| Formula | Symmetry | System | Functional | Strain-induced change in total energy [meV per atom] | τ$_{shear}$ [GPa] |
|---|---|---|---|---|---|
| orthorhombic Bi1 F6 N1 S2 | #65 | shear strain of +0.75% between the [100] and [010] directions | rev-vdW-DF2 | 0.004 | 0.012 |